crystal  space group  case  functional  remark  result
reaction of ScCl2(H2O)–OSc(OH)2(H2O) (model compound for Sc2O3) with HF and the H3O⁺ ion that cleaves the Sc–O linkage in water  -  +3 explicit H2O, 1 M etchant in already associated form, alternative to the lowest route found, entering ligand binds the metal first  ωB97M-V/SMD//B3LYP-D4  this method missed its lab check; the metal has fewer neighbors than in many solids, so may react far more easily than its film; the metal may hold too few waters; ωB97M-V's barriers on metals are below measured ones; forms with a further bridge, which can be much lower, were left out  Gibbs energy barrier at 25 °C (largest rise from the reactants or any minimum reached first) 57.8 kJ/mol
C  Fd-3m  Au on C's site, net spin 1 μB at charge +2 and 2 μB at charge +1  DFT-HSE06  the spin is unsure  transition level above valence band (+2/+1) 0.61 eV; transition level below conduction band (+2/+1) 4.69 eV
Al on Mo at the coincident-site interface of tetragonal MoSi2 (110) and bcc Ta (110)  -  1 solute per 1.06 nm², 3:7 surface unit cell match, twist angle 24.7°, Ta strain 1.4% and -3.1%  DFT-PBEsol  not checked against measurements; an idealized interface, with no sites tried inside the Ta  segregation energy from a substitutional site in bulk MoSi2 (negative if bound) (most stable site) -1.79 eV
Cl_O defect in a-In-Ga-Zn-O with a cation ratio of In:Ga:Zn = 1:3:2  -  O site coordinated by one Ga (1.79 Å), two Zn (1.94, 2.10 Å) and one In (2.41 Å) in the pristine host  DD-PBE0  a learned potential made the glass; not checked against measurements; one site in one model; includes a lasting rearrangement of the glass  Fermi level, counted upwards from the conduction band minimum, at which the ion takes two electrons and parts into a neutral O vacancy and a distant ion (charge +1) -0.82 eV
HfZrO4 (hafnium zirconium oxide)  #7  vacancy-silicon pair (VO–SiHf), polar orthorhombic phase, Hf and Zr in alternate (001) planes, charge -1, spin 1/2, on the O site with 2 Hf and 1 Zr at a mean 2.11 Å, about C1 symmetry, nucleus: O with 1 Si at 1.72 Å and 2 Zr at 2.09 to 2.22 Å, 1.72 Å from the atom with the most spin  r2SCAN on HSE06 geometries  -  quadrupole coupling eQVzz/h of ¹⁷O -3.42 MHz; net spin on the atom (in its Voronoi cell) 0.043 electrons
interstitial H in amorphous In-Zn oxide (In:Zn = 1:5)  -  -  DD-PBE0  a learned potential made the glass; not checked against measurements; some of its traps are shallow in r2SCAN, and may ionise in a larger cell  standard deviation over sites of the transition level (+1/-1) 0.19 eV
corundum (Al2O3)  -  hydrogen-calcium pair (H_i–Ca_Al), charge +1, spin 1/2, about C1 symmetry, nucleus: H with 1 O at 0.99 Å and 1 Ca at 2.15 Å, part of the defect, 6.02 Å from the atom with the most spin  PBEsol on HSE06 geometries  -  isotropic ¹H hyperfine coupling a 0.04 MHz; axial ¹H hyperfine coupling b (A∥ = a + 2b) 0.67 MHz; net spin on the atom (in its Voronoi cell) 0.000 electrons
amorphous indium-zinc oxide (1:3 In:Zn)  -  O atom (bonded to 1 In and 3 Zn; 3.49 Å from the defect) at an O vacancy (charge 0; the missing O was bonded to 1 In and 3 Zn; nearest metals Zn at 1.8 Å, Zn at 1.9 Å, In at 2.2 Å, Zn at 2.8 Å and Zn at 3.4 Å)  LAK on r2SCAN geometries  such values missed their lab check; a learned potential made the glass  quadrupole coupling C_Q of ¹⁷O -2.54 MHz